Computed values

At the rVV10 level, Br substituting for S (site 2 of 10) in Hf2Zr2VS10 (P3m1) (1 in 30) shows a substitution energy of -0.01 eV.

According to LDA, Ge incorporated on the Si sublattice in Cu2MgSe4Si (Pmn2_1, no. 31) (1 out of 4) (remark: doubtful: it includes the strain energy of another functional's geometry) has a substitution energy of 0.50 eV.

According to r2SCAN+D3(BJ), Si incorporated on the B sublattice (next to 2 N) in AsB5N2P2 (I-4m2, no. 119) (1 out of 25) has a substitution energy of 1.48 eV.

At the MACE-MPA-0 (machine-learned potential) level, S incorporated on the O sublattice (3-fold site) in beta-AgAlO2 (1 out of 16) shows a substitution energy of 2.74 eV.

According to PET-OMAD-S (machine-learned potential), vanadium incorporated on the Mo sublattice (next to 4 Nb and 4 W) in Nb-W-Mo compound Nb3W2Mo4 (P-3m1, no. 164) (1 out of 16) has a substitution energy of 0.06 eV.

According to LDA, As substituting for Ge (next to 4 Sn) in Sn5Ge7 (P3) (1 in 21) (remark: doubtful: it includes the strain energy of another functional's geometry) has a substitution energy of 0.01 eV.

According to PET-OMat-S (machine-learned potential), Cd incorporated on the Ga sublattice in Y-Ru-Ga compound Y5Ru2Ga (Fmmm, no. 69) (1 out of 4) has a substitution energy of 0.49 eV.

According to r2SCAN+rVV10, Zn incorporated on the Cd sublattice in CdGe2MgP4 (I-4, no. 82) (1 out of 5) has a substitution energy of -0.30 eV.